[r2SCAN+rVV10] SrPb2Te3 (space group P-3m1), neutral antisite Sr on the Pb sublattice, 24-atom supercell, elemental reference states: E_f = -3.09 eV
[GGA-PBEsol] Cu2PdGeSe4 (space group I-42m), P dopant on a Se site, 1 in every 16 substituted: ΔE_sub = 0.32 eV
[rev-vdW-DF2] Al4Ta2C5 (space group C2/m), neutral C vacancy (next to 3 Al and 3 Ta), 33-atom cell, from the pure elements (remark: doubtful: it includes the strain energy of another functional's geometry): E_f = 1.35 eV
[r2SCAN meta-GGA] LaC8 (space group P6/mmm): DOS near E_F (about ±0.2 eV) = 0.187 states/eV per atom